r2SCAN+rVV10 gives Sn-doped tetragonal ZrO2 (P42/nmc) with 6.25% of the cation sites substituted (0% biaxial strain relative to the polar phase's (001) plane, lowest-energy orientation for this phase, one Zr30Sn2O64 SQS cell) (remark: this method missed its lab check) a film energy relative to the polar orthorhombic phase (Pca2_1) film of 28.5 meV per formula unit.